periodic (001) heterostructure of alternating SrTiO3 and BaZrO3 perovskite layers, 2 and 2 cation planes in turn, stress-free / HSE06 on r2SCAN+rVV10 geometries (remark: not checked against measurements) / E − 0.5 E(perovskite SrTiO3) − 0.5 E(perovskite BaZrO3): 128.9 meV per formula unit